DFT results

When Pt6NiGe (No. 69) is calculated with r²SCAN, the absolute value of the nuclear quadrupole coupling constant of germanium is 13.4 MHz and the highest Ge NQR frequency is 2.18 MHz.
We ran r²SCAN on Co6WTa (No. 187) and found that its plasma energy is 2.85 eV, its Fermi velocity v_F (rms) is 2.73 ×10⁵ m/s, its λ × ρ_0 is 18.5 ×10⁻¹⁶ Ω m², its minimum plasma energy ħω_p is 2.65 eV, its plasma frequency along the direction where it is highest is 2.94 eV and its product of bulk resistivity and mean free path (ρ_0λ) along the optimal axis is 17.6 ×10⁻¹⁶ Ω m².